{"compound": "InIrTi2", "space_group": "P4/mmm", "method": "r²SCAN", "nearest neighbours (Ti–Ir) [Å]": 2.69, "nearest neighbours (In–In) [Å]": 2.92}
{"compound": "La6Mg2Y", "space_group": "Fmmm", "method": "r²SCAN", "nearest neighbours (La–Mg) [Å]": 3.42, "nearest neighbours (La–Y) [Å]": 3.52}
{"compound": "F8KLi2Pb", "space_group": "P-1", "method": "r²SCAN", "nearest neighbours (Li–F) [Å]": 1.92, "nearest neighbours (F–F) [Å]": 1.95, "nearest neighbours (Pb–F) [Å]": 2.07, "nearest neighbours (K–F) [Å]": 2.63}
{"compound": "plumbous oxide", "space_group": "Fmm2", "method": "r2SCAN+rVV10", "nearest neighbours (Pb–O) [Å]": 2.22}
{"compound": "Mn5NiO24P6", "space_group": "R3", "method": "r2SCAN+U", "nearest neighbours (P–O) [Å]": 1.48, "nearest neighbours (Mn–O) [Å]": 1.82, "nearest neighbours (Ni–O) [Å]": 1.97}
{"compound": "AlCu2GeTe4", "space_group": "I-42m", "method": "r2SCAN+rVV10", "nearest neighbours (Cu–Te) [Å]": 2.56, "nearest neighbours (Al–Te) [Å]": 2.63, "nearest neighbours (Ge–Te) [Å]": 2.77}
{"compound": "Cl3NYb2", "space_group": "P-1", "method": "r²SCAN", "nearest neighbours (N–N) [Å]": 1.38, "nearest neighbours (Yb–N) [Å]": 2.26, "nearest neighbours (Yb–Cl) [Å]": 2.67}
{"compound": "Au2Cs2Se3", "space_group": "C2/c", "method": "r2SCAN+rVV10", "nearest neighbours (Au–Se) [Å]": 2.42, "nearest neighbours (Cs–Se) [Å]": 3.61}
{"compound": "C9H8Cl3NO2", "space_group": "P-1", "method": "r2SCAN+rVV10", "nearest neighbours (C–Cl) [Å]": 1.72}
{"compound": "InSn3Zr5", "space_group": "P63/mcm", "method": "r²SCAN", "nearest neighbours (Zr–In) [Å]": 2.89, "nearest neighbours (Zr–Sn) [Å]": 2.96, "nearest neighbours (Zr–Zr) [Å]": 2.98}
{"compound": "BiCl8Na2Pb", "space_group": "P2/m", "method": "r2SCAN+rVV10", "nearest neighbours (Bi–Cl) [Å]": 2.65, "nearest neighbours (Pb–Cl) [Å]": 2.66, "nearest neighbours (Na–Cl) [Å]": 2.69}
{"compound": "OsPZr", "space_group": "P-62m", "method": "r²SCAN", "nearest neighbours (Os–P) [Å]": 2.47, "nearest neighbours (Zr–P) [Å]": 2.68}
{"compound": "AsBaO6Sb", "space_group": "P312", "method": "r²SCAN", "nearest neighbours (As–O) [Å]": 1.85, "nearest neighbours (Sb–O) [Å]": 1.99, "nearest neighbours (Ba–O) [Å]": 2.70}
{"compound": "Ni9SbV2", "space_group": "P4/mmm", "method": "r²SCAN", "nearest neighbours (V–Ni) [Å]": 2.44, "nearest neighbours (Ni–Ni) [Å]": 2.47, "nearest neighbours (Ni–Sb) [Å]": 2.53}
{"compound": "Y4Ga2S", "space_group": "C2/m", "method": "r²SCAN", "nearest neighbours (Ga–Ga) [Å]": 2.64, "nearest neighbours (Y–S) [Å]": 2.73}
{"compound": "BrFr2H", "space_group": "R-3m", "method": "r2SCAN+rVV10", "nearest neighbours (Fr–H) [Å]": 3.28, "nearest neighbours (Fr–Br) [Å]": 3.64}
{"compound": "BC4Sc4", "space_group": "P4/mmm", "method": "r²SCAN", "nearest neighbours (C–C) [Å]": 1.42, "nearest neighbours (B–C) [Å]": 1.45, "nearest neighbours (Sc–C) [Å]": 2.07}
{"compound": "SrCaAg", "space_group": "C2/m", "method": "r²SCAN", "nearest neighbours (Ag–Ag) [Å]": 2.97, "nearest neighbours (Ca–Ag) [Å]": 3.12, "nearest neighbours (Sr–Ag) [Å]": 3.34}
{"compound": "CoNbTi3", "space_group": "C2/m", "method": "r²SCAN", "nearest neighbours (Ti–Co) [Å]": 2.56, "nearest neighbours (Ti–Nb) [Å]": 2.79}
{"compound": "La3Mg3PdPt2", "space_group": "P-62m", "method": "r²SCAN", "nearest neighbours (Mg–Pd) [Å]": 2.75, "nearest neighbours (Mg–Pt) [Å]": 3.03, "nearest neighbours (La–Pt) [Å]": 3.10}
{"compound": "YCoO3", "space_group": "Pnma", "method": "r2SCAN+U", "nearest neighbours (Co–O) [Å]": 1.91, "nearest neighbours (Y–O) [Å]": 2.23}
{"compound": "Au6PdZn2", "space_group": "C2/m", "method": "r²SCAN", "nearest neighbours (Pd–Zn) [Å]": 2.69, "nearest neighbours (Au–Zn) [Å]": 2.71, "nearest neighbours (Pd–Au) [Å]": 2.81}
{"compound": "C2GaInSc4", "space_group": "P-6m2", "method": "r²SCAN", "nearest neighbours (Sc–C) [Å]": 2.26, "nearest neighbours (Sc–Ga) [Å]": 3.05, "nearest neighbours (Sc–In) [Å]": 3.28}
{"compound": "Gd3ONSe2", "space_group": "C2/m", "method": "r²SCAN", "nearest neighbours (Gd–N) [Å]": 2.18, "nearest neighbours (Gd–O) [Å]": 2.30, "nearest neighbours (Gd–Se) [Å]": 2.87}